DFT results

Task: estimate the r2SCAN on r2SCAN+rVV10 geometries result for a C atom (in C12H14Hf; bonded to H, 2 C and Hf; one of 8 alike) of the adsorbed product of the step O-H* + O-Hf(MeCp)2(OMe)* → (O)2Hf(MeCp)2* + MeOH (earlier: Hf(MeCp)2Me(OMe) binds at O-H and loses Me as CH4) on SiO₂ (amorphous, 4.1 surface OH per nm²) (surface coverage 0.69 nm⁻²) (remark: one small patch, and a learned potential made the glass; the surface is metastable, as it has a lower form; the product may have lower forms).
Answer: ground-state q_Bader(C) -0.02 e, Bader atomic charge q(C) in the core-hole final state, hole charge counted -1.29 e, core-hole-induced increase in the adsorbate's Bader electron count (overestimates CT) 0.12 and range (max − min) of C 1s shifts over like atoms in the initial-state approximation 0.33 eV